Calculated properties

formula & symmetry & system & functional & work function Φ [eV] & observed \\
\hline
ZrIr & Pnma, no. 62 & (001) face & PBEsol & 4.04 & - \\
Ni9As8 & Fm-3m & (110) surface, no spin & PBEsol & 4.67 & - \\
HfZrC$_{2}$ & I4$_{1}$/amd, no. 141 & (100) face & r²SCAN & 4.09 & - \\
Hg & R-3m & (0001) surface & r²SCAN & 4.35 & Hg (solid, R-3m): work function = 4.49 eV (83 to 234 K, photoelectric threshold) \\